First-principles data

Task: estimate the HSE06 result for Cu₄NiTa (space group F4̄3m).
Answer: volume per atom 12.5 Å3/atom